Q: What does PBEsol give for the (110) surface of NpSb2 (Cmce) (8.6 Å film)?
A: The electron work function is 3.8 eV.

Q: What does r2SCAN give for WLa2O6 (No. 14)?
A: The calculated largest Eg near the Fermi energy is 3.532 eV and the calculated energy gap between occupied and unoccupied states is 3.532 eV.

Q: What does PBEsol give for Ni8P (No. 139)?
A: The elastic stiffness c13 is 200.4 GPa, the elastic stiffness c33 is 299.6 GPa, the elastic stiffness c44 is 119.8 GPa, the maximum spin magnetic moment on a single atom is 0.334 μ_B, the VRH Poisson's ratio is 0.347 and the polycrystalline longitudinal elastic wave velocity vl is 6.164 km s⁻¹.

Task: estimate the r2SCAN-L result for Ni4FeZr (No. 216).
Answer: net magnetic moment μ 0.6 μB per atom

Q: What does r2SCAN give for a substitutional Pb impurity at the Sn site in SnMoNb6 (No. 200) (1 out of 4)?
A: The unit-cell parameter a is 5.258 Å, the average of the 12 shortest interatomic distances from the doping site is 2.984 Å and the ΔV/V (per-atom volumes) is 0.375 %.

Task: estimate the r2SCAN+SOC result for the (100) surface of AuSn5Sb4 (I4/mmm) (8.5 Å film) (remark: doubtful: it includes the strain energy of another functional's geometry).
Answer: surface energy γ 0.3 J/m²

Q: What does HSE06 give for Zn7CaO8 (No. 156)?
A: The unit-cell parameter a is 6.644 Å and the length of lattice vector c is 5.283 Å.

Task: estimate the AM05 result for a substitutional Nb impurity at the vanadium site (site 3 of 3) in V3Ba2O9 (No. 4) (1 out of 6).
Answer: total spin magnetic moment of the cell 2 μ_B and maximum spin magnetic moment on a single atom 1.674 μ_B